First-principles data

Task: estimate the r2SCAN+rVV10 result for a (0001) slab of Bi2Pb2SSe2Te2 (space group #164).
Answer: ionization potential 5.6 eV